Simulation summary

r2SCAN on HSE06 geometries gives the F_i–Sn_Si center in c-Si (charge 0, spin 1/2, about Cs symmetry, nucleus: Si with 4 Si at 2.33 to 2.37 Å, 3.22 Å from the atom with the most spin, mean of 2 alike) (remark: this charge is never the stable one; probably depends on the cell's size) a Voronoi spin population of the atom of 0.019 electrons.